According to PBE+D3(BJ), a neutral Mo-on-Ta antisite in TaMoSe4 (P-6m2) (under -0.75% of biaxial strain in the (0001) plane, 24-atom cell, from the pure elements) has a formation energy of 0.27 eV.
According to PBE+D3(BJ), a neutral O vacancy (next to 2 Al and 2 In) in InAlO3 (R32) (40-atom cell, from the pure elements) (remark: doubtful: it includes the strain energy of another functional's geometry) has a formation energy of 3.20 eV.
According to WC, a neutral S vacancy in SnGeSSe (R3m) (28-atom cell, from the pure elements) (remark: doubtful: it includes the strain energy of another functional's geometry) has a formation energy of 2.19 eV.
According to PBEsol, an Au_Se^{×} center (4-fold site) in a sheet of AuInSe2 (36-atom cell, chemical potentials of the pure elements) (remark: doubtful: it includes the strain energy of another functional's geometry) has a formation energy of 2.70 eV.
At the PBE level, a V_W^{×} center in WMoSeTe3 (P3m1) (24-atom cell, chemical potentials of the pure elements) (remark: doubtful: it includes the strain energy of another functional's geometry) shows a formation energy of 2.78 eV.
According to PBE, a neutral O vacancy (site 3 of 8) in VS2O8 (R3) (33-atom cell, from the pure elements) has a formation energy of 2.05 eV.
At the PBE level, a v_Fe^{×} center in LuFeVO4 (R3m) (28-atom cell, chemical potentials of the pure elements) shows a formation energy of -0.58 eV.
According to PET-OMat-S (machine-learned potential), a V_As^{×} center (site 1 of 4) in GaAl5As6 (Pmm2) (24-atom cell, chemical potentials of the pure elements) has a formation energy of 3.69 eV.
At the PBE level, an Al_Sc^{×} center (site 2 of 2) in Sc3Al2N5 (R-3m) (40-atom cell, chemical potentials of the pure elements) shows a formation energy of 1.84 eV.
According to PBE, a H_i^{×} center in rock-salt RbBr (Fm-3m) (in the bromine-rich limit, using a cell of 32 atoms) has a formation energy of 2.49 eV.
At the optB88-vdW level, a V_Zr^{×} center (site 1 of 2) in Zr3GeO8 (Cmmm) (24-atom cell, chemical potentials of the pure elements) (remark: doubtful: it includes the strain energy of another functional's geometry) shows a formation energy of 16.36 eV.
According to PBE, a neutral Ga interstitial in Nb2GaC MAX phase (P63/mmc) (32-atom cell, from the pure elements) (remark: doubtful: it includes the strain energy of another functional's geometry) has a formation energy of 1.98 eV.
According to vdW-DF-cx, a F_i^{×} center in K2GeF6 (P-3) (27-atom cell, chemical potentials of the pure elements) (remark: doubtful: it includes the strain energy of another functional's geometry) has a formation energy of 1.06 eV.
At the r²SCAN level, a C_i^{×} center in BaAl2 (Fd-3m) (in the aluminum-rich limit, using a cell of 24 atoms) (remark: doubtful) shows a formation energy of 0.81 eV.
At the PBE level, a neutral W vacancy in NbWCN (Pmm2) (32-atom cell, from the pure elements) shows a formation energy of 3.73 eV.
According to AM05, a V_Nb^{×} center in TaNbP4 (Cm) (36-atom cell, chemical potentials of the pure elements) (remark: doubtful: it includes the strain energy of another functional's geometry) has a formation energy of 6.14 eV.
According to r²SCAN, a V_O^{×} center in gahnite (ZnAl2O4) (28-atom cell, chemical potentials of the pure elements) has a formation energy of 6.35 eV.
According to PBEsol, a V_Y^{×} center in YC6 (P63/mmc) (in the carbon-rich limit, using a cell of 42 atoms) has a formation energy of 0.29 eV.
According to rev-vdW-DF2, an Y_i^{×} center in YTiGe (P4/nmm) (24-atom cell, chemical potentials of the pure elements) (remark: doubtful: it includes the strain energy of another functional's geometry) has a formation energy of 3.70 eV.
According to PBE, a Ga_i^{×} center in InGaN2 (Cm) (36-atom cell, chemical potentials of the pure elements) has a formation energy of 5.30 eV.
According to PET-OMat-S (machine-learned potential), a V_Co^{×} center in RhCoAl2 (P4/mmm) (32-atom cell, chemical potentials of the pure elements) has a formation energy of 1.18 eV.
At the PET-OMat-S (machine-learned potential) level, a V_Ge^{×} center (next to 3 Te) in SnGe4STe4 (Cm) (30-atom cell, chemical potentials of the pure elements) shows a formation energy of 0.14 eV.
According to PBEsol, a La_Y^{×} center in LaYO3 (R32) (40-atom cell, chemical potentials of the pure elements) has a formation energy of 0.47 eV.
According to PBE, a F_i^{×} center in 3R-AgInO2 (28-atom cell, chemical potentials of the pure elements) has a formation energy of -1.09 eV.